Calculated properties

According to RPBE//rev-vdW-DF2, the reaction Ru(tmm)(CO)3* + O* → Ru(CH2C(CH)CH2)(CO)3* + OH* on Ru(0001) (tmm: trimethylenemethane) (remark: this method puts whole depositions too far uphill; a ligand is bound by another atom than usual) has a reaction energy (each species adsorbed separately) of 0.09 eV.
According to HSE06-D3(BJ)//r2SCAN+rVV10, the reaction Hf(OtBu)4 → Hf(OtBu)3* + OtBu* (Hf(OtBu)4 = tetrakis(tert-butoxo)hafnium) on hydroxylated monoclinic ZrO₂ (1̄11) surface with a bridging OH density of 4.5 nm⁻² (1.33 nm² cell) (remark: not checked against measurements) has a reaction energy (from the separated reactants to the adsorbed products) of -2.15 eV.
According to r2SCAN+rVV10, the etch step *RhF2 + *F → RhF3(g) (the Rh is an adatom, and takes F from the terrace) on Rh(111) with 4.0 F/nm² on the terrace (0.99 nm² cell) (remark: not checked against measurements; its electronic state is in doubt; r2SCAN+rVV10's magnetism here may be an artefact; the open-shell product is less sure) has a reaction energy (to the separated products) of 3.94 eV.
According to optB88-vdW//rev-vdW-DF2, the reaction CHNH* → HCN* + H* on Mo/Si-terminated tetragonal MoSi2(110) (remark: not checked against measurements) has a reaction energy (each species adsorbed separately) of 0.30 eV.
According to r2SCAN+rVV10//rev-vdW-DF2, the reaction Al(N(CH3)2)(acac)* → Al(N(CH3)2)* + acac* on Al-terminated RuAl(100) (acac: acetylacetonate) (remark: this method puts whole depositions too far uphill) has a reaction energy (each species adsorbed separately) of 2.00 eV.
According to optB88-vdW//r2SCAN+rVV10, the reaction [C4H9S]* + MoOF4 → F* + [C4H9S]MoOF3* at a full inhibitor layer of butanethiol (bound by BuSH → C4H9S* + ½ H2; 5.6 per nm²), less one molecule per cell, on TiN(100) (clean surface) (1.78 nm² cell) (remark: not checked against measurements; the reference layer relaxed to a lower form) has a reaction energy (from the separated reactants to the separated products) of 0.43 eV.
At the optB88-vdW//r2SCAN+rVV10 level, the reaction O-H* + MoO2Cl2 → O-MoOCl2(OH)* at a full inhibitor layer of butylphosphonic acid (bound by BuPO3H2 + OH* → PC4H10O3* + H2O; 4.7 per nm²), less one molecule per cell, on non-crystalline Ta₂O₅ with 4.7 surface OH groups per square nanometer (1.27 nm² cell) (remark: not checked against measurements; a surface atom is drawn up, over an unknown barrier; one patch of a glass that a learned potential made; the reference layer relaxed to a lower form; the slab has a lower form) shows a reaction energy (from the separated reactants to the adsorbed products) of -0.09 eV.
At the ωB97M-V//r2SCAN+rVV10 level, the reaction SnCl4(g) → SnCl3* + Cl* (dissociative adsorption; SnCl3 goes to the Ge atom and Cl to the Si atom) at the two atoms of one dimer (bare Si and bare Ge) on hydrogen-passivated (2×1) reconstruction of the silicon (001) surface, outside the reaction site (2.36 nm² cell) (remark: not checked against measurements) shows a reaction energy (from the separated reactants to the product) of -3.36 eV.
At the rev-vdW-DF2 level, C₂H₅* + O* → C₂H₄* + OH* on Co(0001) (remark: not checked against measurements) shows a reaction energy (each species adsorbed separately) of -0.04 eV.
At the r2SCAN+rVV10//rev-vdW-DF2 level, CH₃CC* → CH₂CC* + H* on Al/Rh-terminated RhAl(110) (remark: not checked against measurements) shows a reaction energy (each species adsorbed separately) of 0.40 eV.
At the optB88-vdW//rev-vdW-DF2 level, *SiHI₂ → *SiI₂ + *H on NbSi₂(101̄2) (Si-terminated) (remark: not checked against measurements; the surface itself rearranges) shows a reaction energy (each species adsorbed separately) of -0.22 eV.
According to optB88-vdW//rev-vdW-DF2, the reaction cyclo[C(CH2CH3)(SiCl3)CHCHCHCH]* → cyclo[C(CH2CH3)(SiCl2)CHCHCHCH]* + Cl* on Ru/Si-terminated CsCl-type RuSi(110) (remark: not checked against measurements) has a reaction energy (each species adsorbed separately) of -0.99 eV.
According to RPBE//rev-vdW-DF2, the reaction Sc(N(CH3)2)2* → Sc(N(CH3)2)* + N(CH3)2* on Al/Sc-terminated Al3Sc(111) (remark: this method puts whole depositions too far uphill) has a reaction energy (each species adsorbed separately) of 0.64 eV.
At the r2SCAN+rVV10//rev-vdW-DF2 level, W((CH₃)₃CN)2* → W((CH₃)₃CN)* + (CH₃)₃CN* on the W(110) surface (remark: this method puts whole depositions too far uphill; a bond is so stretched that an adsorbate may be little more than its pieces; a ligand is bound by another atom than usual) shows a reaction energy (each species adsorbed separately) of -0.83 eV.
According to r2SCAN+rVV10//rev-vdW-DF2, the Al(CH₃)Cl₂* → AlCl₂* + CH₃* reaction on aluminum-terminated γ-TiAl(110) (remark: this method puts whole depositions too far uphill; the slab's lower magnetic state isn't used) has a reaction energy (each species adsorbed separately) of 0.39 eV.
According to ωB97M-V//r2SCAN+rVV10, the reaction [C6H5N]H* + Ru(EtCp)2 → [C6H5N]Ru(EtCp)* + EtCpH (Ru(EtCp)2 = bis(ethylcyclopentadienyl)ruthenium) at a full inhibitor layer of aniline (bound by aniline + OH* → C6H6N* + H2O; 4.5 per nm²), less one molecule per cell, on non-crystalline Al₂O₃ with 7.2 surface OH groups per square nanometer (1.11 nm² cell) (remark: not checked against measurements; one patch of a glass that a learned potential made; the slab has a lower form) has a reaction energy (from the separated reactants to the adsorbed products) of 2.27 eV and a reaction energy (from the separated reactants to the separated products) of 2.51 eV.